Calculated properties

Crystal  Symmetry  System  Theory  Lowest optical phonon at the zone centre (negative if imaginary) [cm⁻¹]  Mean electronic relative permittivity  Long-wavelength refractive index (mean over directions)
ZnLiPO$_{4}$  I$\bar{4}$  uniaxial strain ε = +0.5% along [100]  DFT-PBEsol  166.2  2.748  1.658